{"formula": "zinc-blende GeSi", "case": "Er-for-Ge substitution, ordered supercell, defect charge +1, Er displaced from the lattice site after relaxation", "xc": "r2SCAN meta-GGA", "remark": "sensitive to a small gap between the defect's levels", "Er–Si stretching force constant for the 2 nearest Si atoms among the neighbors of Er and of its initial site [eV/Å²]": 6.6, "Er–Si stretching force constant for the 3rd to 4th nearest Si among the neighbors of Er and of its initial site [eV/Å²]": 5.2}